DFT results

* H₂TaVS₆ [R3]: PBE+D3(BJ) formation energy from the elements -0.5 eV atom⁻¹
* Sr₂HfSnO₆ [P4/mmm]: GGA-PBEsol formation energy from the elements -2.9 eV atom⁻¹